According to PBEsol (partly with r²SCAN force constants) + T-matrix and Boltzmann transport, a beryllium atom occupying a carbon lattice site in 4H-carborundum (No. 186) (4H polytype, quasi-cubic (k) C site, charge +4, Be relaxed off the site, like an interstitial beside a vacancy, no free-carrier scattering, 1e20 defects/cm³, averaged over directions) (remark: the same calculation in r2SCAN missed its lab check on dopants that give free carriers; the defect's scattering is probably a little low; from a small supercell, whose images affect the defect strongly) has a lattice thermal conductivity at 300 K (with only the defect's force-constant change) of 175 W/(m K).